Fe<sub>3</sub>MnPtNi(110) (P4mm) (film thickness 3.6 Å) was studied in PBEsol, where its mean density of states in a window of roughly ±0.2 eV centred on E<sub>F</sub> equals 1.155 states/eV per atom, its spin polarization near E<sub>F</sub> equals -61.02 % and its maximum spin magnetic moment on a single atom equals 3.588 μB.

Within PBE, Mg incorporated on the Na sublattice in NaLaO<sub>2</sub> (I4<sub>1</sub>/amd) (1 out of 8) is found to have an a-axis lattice constant of 4.782 angstrom, a c-axis lattice parameter of 11.83 angstrom, a ⟨d⟩ from the doped site to its 4 NNs of 2.081 angstrom and a ΔV<sub>atom</sub>/V<sub>atom</sub> of 1.039 %.

Within PBEsol, Ni2In-type MnCoGe(11-20) (film thickness 6.1 Å) (remark: doubtful: it includes the strain energy of another functional's geometry) is found to have a surface energy per unit area of 2.12 J/m2.

NiFe(110) (P4/mmm) (film thickness 3.4 Å) was studied in EAM (force field), where its surface energy per unit area equals 1.70 J/m2.